Computed values

crystal & case & theory & remark & substitution energy (against bulk Si and bulk W) [eV] \\
\hline
substitutional Si on the W site in amorphous Ni55W45 & mean value over the sites sampled & PBEsol on r²SCAN geometries & not checked against measurements; a learned potential made the glass; only 1 site gave a value & -0.95 \\